Ir(211) with adsorbed BF3 was studied in rev-vdW-DF2, where its longest fluorine-boron bond length in the adsorbate equals 1.33 Å.